First-principles data

Q: What does r2SCAN+D3(BJ) give for Al4S4BrClI2 (P1)?
A: The volume per atom is 28.1 A^3/atom.

Q: What does DFT (r2SCAN) give for SnLiBr3 (P2_1/m)?
A: The mean bond length at the Sn site for 6-fold coordination is 3.009 Å.

Task: estimate the r2SCAN+D3(BJ) result for Zn2CdMgSe4 (R3m).
Answer: electron effective mass 0.14 m0

Task: estimate the vdW-DF3-opt2 result for Fe3CaSr2Si6 (C2/m).
Answer: volume per atom 18.0 A^3/atom